First-principles data

At the r²SCAN, averaged at 300 K, over all directions level, tetragonal indium sulfide shows a mean hole effective mass m_h* of 1.58 m_0.

At the r²SCAN, averaged at 300 K, over all directions level, Ag7AsS6 (P213) shows a mean hole effective mass m_h* of 4.31 m_0.

According to r²SCAN, averaged at 300 K, over all directions, wurtzite-kesterite Ag2ZnSiS4 has a mean hole effective mass m_h* of 1.17 m_0.

According to r²SCAN+rVV10, averaged at 300 K, wurtzite-stannite copper cadmium germanium sulfide (Pmn21, orthorhombic) has a mean hole effective mass m_h* of 1.00 m_0.

According to r²SCAN+U+rVV10, without spin-orbit coupling, averaged at 300 K, over all directions, orthorhombic bismuth chromite has a mean hole effective mass m_h* of 1.27 m_0.

According to r²SCAN, averaged at 300 K, over all directions, gold tin oxide (Au2SnO3) (P212121, orthorhombic) has a mean hole effective mass m_h* of 1.43 m_0.

According to r²SCAN, averaged at 300 K, over all directions, bismite (bismuth oxide) has a mean hole effective mass m_h* of 1.35 m_0.

According to r²SCAN+rVV10, without spin-orbit coupling, averaged at 300 K, over all directions, magnesium cadmium zinc selenide (MgCdZn2Se4) (I-42m, tetragonal) has a mean hole effective mass m_h* of 0.81 m_0.

At the r²SCAN, averaged at 300 K, over all directions level, monoclinic terbium oxyhydroxide shows a mean hole effective mass m_h* of 1.71 m_0.

At the r²SCAN+rVV10, without spin-orbit coupling, averaged at 300 K, over all directions level, rubidium neodymium silver sulfide (RbNd2AgS4) (Cmcm, orthorhombic) shows a mean hole effective mass m_h* of 0.87 m_0.

According to r²SCAN+rVV10, averaged at 300 K, ZnSbO2Cl (P21/m) has a mean hole effective mass m_h* of 1.15 m_0.

According to r²SCAN, averaged at 300 K, over all directions, copper magnesium gallium sulfide (CuMg2GaS4) (I-42m, tetragonal) has a mean hole effective mass m_h* of 3.72 m_0.

At the r²SCAN+rVV10, averaged at 300 K level, h-yttrium indium oxide shows a mean hole effective mass m_h* of 2.48 m_0.

At the r²SCAN, averaged at 300 K, over all directions level, ordered MgSe0.2S0.8 (I4/mmm, tetragonal) shows a mean hole effective mass m_h* of 1.04 m_0.

According to r²SCAN+rVV10, without spin-orbit coupling, averaged at 300 K, over all directions, SrS2 (strontium disulfide) (I4/mcm, tetragonal) has a mean hole effective mass m_h* of 0.55 m_0.

According to r²SCAN+rVV10, without spin-orbit coupling, averaged at 300 K, over all directions, CoC2N4H2 (cobalt hydrogencyanamide) (Pnnm, orthorhombic) has a mean hole effective mass m_h* of 3.79 m_0.

At the r²SCAN+rVV10, without spin-orbit coupling, averaged at 300 K, over all directions level, Mg2Sn2As3P (C2, monoclinic) shows a mean hole effective mass m_h* of 0.49 m_0.

At the r²SCAN+rVV10, without spin-orbit coupling, averaged at 300 K, over all directions level, lithium protactinium sulfide (Li3PaS4) (P2/c, monoclinic) shows a mean hole effective mass m_h* of 1.46 m_0.

According to r²SCAN, averaged at 300 K, over all directions, Al10Ge2O19 (Cmc21, orthorhombic) has a mean hole effective mass m_h* of 8.26 m_0.

At the r²SCAN, averaged at 300 K, over all directions level, Ga3SiCN3 (Pm) shows a mean hole effective mass m_h* of 0.86 m_0.

At the r²SCAN, averaged at 300 K, over all directions level, PbB2Se4 (P21/c, monoclinic) shows a mean hole effective mass m_h* of 1.03 m_0.

At the r²SCAN+rVV10, without spin-orbit coupling, averaged at 300 K, over all directions level, Ga2GeTe (I-42d, tetragonal) shows a mean hole effective mass m_h* of 0.31 m_0.

At the r²SCAN, averaged at 300 K, over all directions level, silver magnesium aluminum sulfide (AgMg2AlS4) (I-42m, tetragonal) shows a mean hole effective mass m_h* of 2.45 m_0.

According to r²SCAN+rVV10, averaged at 300 K, calcite-type indium borate has a mean hole effective mass m_h* of 1.73 m_0.